{"compound": "hexagonal wurtzite Zn0.67Mg0.33O(0001) slab between the Ni-terminated (001) surfaces of two NiAl electrodes shorted together", "system": "film of 8 cation planes, ordered alloy, rarer cation arranged in zigzag chains, NiAl in the CsCl structure strained in-plane to the film, abrupt interfaces and a single domain, plane 1 at the interface P points away from", "method": "r2SCAN+rVV10", "remark": "not checked against measurements", "out-of-plane polar off-centering of cations relative to anions in cation plane 1 [Å]": 0.58, "out-of-plane polar off-centering of cations relative to anions in cation plane 2 [Å]": 0.62, "out-of-plane polar off-centering of cations relative to anions in cation plane 3 [Å]": 0.62, "out-of-plane polar off-centering of cations relative to anions in cation plane 4 [Å]": 0.62, "out-of-plane polar off-centering of cations relative to anions in cation plane 5 [Å]": 0.62, "out-of-plane polar off-centering of cations relative to anions in cation plane 6 [Å]": 0.62}
{"compound": "a shorted capacitor of wurtzite Al0.67Sc0.33N (0001) on Pt(111) and under Au(111)", "system": "8 cation planes thick, ordered alloy with zigzag chains of the rarer cation, fcc Pt and fcc Au strained to fit the film, abrupt single-domain model, polarized toward the top interface, planes counted from the interface that the polarization points away from", "method": "r2SCAN+rVV10", "remark": "not checked against measurements", "out-of-plane polar off-centering of cations relative to anions in cation plane 1 [Å]": 0.42, "out-of-plane polar off-centering of cations relative to anions in cation plane 2 [Å]": 0.49, "out-of-plane polar off-centering of cations relative to anions in cation plane 3 [Å]": 0.49, "out-of-plane polar off-centering of cations relative to anions in cation plane 4 [Å]": 0.49, "out-of-plane polar off-centering of cations relative to anions in cation plane 5 [Å]": 0.49, "out-of-plane polar off-centering of cations relative to anions in cation plane 6 [Å]": 0.48}
{"compound": "V(111)/wz-AlN(0001)/V(111) heterostructure under short-circuit conditions", "system": "8 cation planes thick, bcc V strained to fit the film, abrupt single-domain model, planes counted from the interface that the polarization points away from", "method": "r2SCAN+rVV10", "remark": "not checked against measurements; an electrode reconstructed", "out-of-plane polar off-centering of cations relative to anions in cation plane 1 [Å]": 0.55, "out-of-plane polar off-centering of cations relative to anions in cation plane 2 [Å]": 0.58, "out-of-plane polar off-centering of cations relative to anions in cation plane 3 [Å]": 0.59, "out-of-plane polar off-centering of cations relative to anions in cation plane 4 [Å]": 0.59, "out-of-plane polar off-centering of cations relative to anions in cation plane 5 [Å]": 0.59, "out-of-plane polar off-centering of cations relative to anions in cation plane 6 [Å]": 0.59}
{"compound": "Mo(110)/wz-Al0.67Sc0.33N(0001)/Mo(110) heterostructure under short-circuit conditions", "system": "8 cation planes thick, ordered alloy with zigzag chains of the rarer cation, bcc Mo strained to fit the film, abrupt single-domain model, with Al in place of the metal of the electrode's first plane at its top interface, polarized toward the top interface, planes counted from the interface that the polarization points away from", "method": "r2SCAN+rVV10", "remark": "not checked against measurements; an electrode reconstructed", "out-of-plane polar off-centering of cations relative to anions in cation plane 1 [Å]": 0.54, "out-of-plane polar off-centering of cations relative to anions in cation plane 2 [Å]": 0.51, "out-of-plane polar off-centering of cations relative to anions in cation plane 3 [Å]": 0.52, "out-of-plane polar off-centering of cations relative to anions in cation plane 4 [Å]": 0.52, "out-of-plane polar off-centering of cations relative to anions in cation plane 5 [Å]": 0.52, "out-of-plane polar off-centering of cations relative to anions in cation plane 6 [Å]": 0.51}
{"compound": "short-circuited metal-insulator-metal stack of hexagonal wurtzite GaN(0001) with NiO2-terminated LaNiO3(001) on both sides", "system": "8 cation planes thick, cubic perovskite LaNiO3 strained to fit the film, single domain, planes counted from the interface that the polarization points away from", "method": "r2SCAN+rVV10", "remark": "not checked against measurements; an electrode reconstructed; an interface reacted", "out-of-plane polar off-centering of cations relative to anions in cation plane 1 [Å]": 1.98, "out-of-plane polar off-centering of cations relative to anions in cation plane 2 [Å]": 0.63, "out-of-plane polar off-centering of cations relative to anions in cation plane 3 [Å]": 0.64, "out-of-plane polar off-centering of cations relative to anions in cation plane 4 [Å]": 0.64, "out-of-plane polar off-centering of cations relative to anions in cation plane 5 [Å]": 0.64, "out-of-plane polar off-centering of cations relative to anions in cation plane 6 [Å]": 0.64}